Crystal	Space group	System	Functional	Result
TaMnB4	P6/mmm	substitutional copper on the manganese site, sublattice concentration 1/8	r²SCAN	DOS within ~0.4 eV of EF 0.244 states/eV per atom; spin polarization near the Fermi level -1.30 %; total spin magnetic moment of the cell 3.645 Bohr magnetons; largest local magnetic moment (spin contribution) 2.609 Bohr magnetons
Ta2AlC MAX phase	P63/mmc	-	MN15-L	DOS within ~0.4 eV of EF 0.292 states/eV per atom